[TASK on r2SCAN geometries] BAs (F-43m) with O on 3.12% of the As sites (1.1×10²¹ cm⁻³), periodic array of neutral dopants, at the undoped r2SCAN lattice, site symmetry mm2, no spin-orbit coupling (remark: not checked against measurements; another form is close in energy, and other methods may prefer it): computed mean energy of the second-lowest majority-spin impurity band in the gap (above the valence band edge) = 0.82 eV, computed bottom of the second-lowest majority-spin impurity band in the gap (above the valence band edge) = 0.62 eV, computed top of the second-lowest majority-spin impurity band in the gap (above the valence band edge) = 1.02 eV, filling of the second-lowest majority-spin impurity band in the gap = 0.0 %, share on O of the second-lowest majority-spin impurity band in the gap = 3 %, share on O's neighbors of the second-lowest majority-spin impurity band in the gap = 50 %
[RPBE//r2SCAN+rVV10] (110) ZnF2, reaction Zn* + THF(g) → Zn(THF)* at a top Zn atom (originally bonded to 5 F), 1.65 nm² supercell (remark: not checked against measurements): reaction energy of the ligand's uptake = -0.40 eV
[LAK on r2SCAN geometries] amorphous In-Ga oxide (In:Ga = 1:5), O atom (bonded to 3 Ga; 3.14 Å from the defect) at interstitial H (charge -1; as a hydroxyl; nearest metals Ga at 2.4 Å, Ga at 2.7 Å, In at 2.7 Å, Ga at 2.8 Å and In at 3.2 Å) (remark: such values missed their lab check; a learned potential made the glass; it may ionize in a larger cell; metals trap two of the electrons, and in HSE06 such forms are almost never as stable as charge +1): quadrupole coupling C_Q of ¹⁷O = 3.97 MHz
[HSE06] wurtzite AlN [P63mc], Y on Al's site next to interstitial N, charge +1, spin 1, about C1 symmetry, nucleus: Al with 4 N at 1.81 to 1.86 Å, 1.81 Å from the atom with the most spin (remark: the isotropic part lacks core polarization): isotropic ²⁷Al hyperfine coupling a = 9.48 MHz, axial ²⁷Al hyperfine coupling b (A∥ = a + 2b) = 3.98 MHz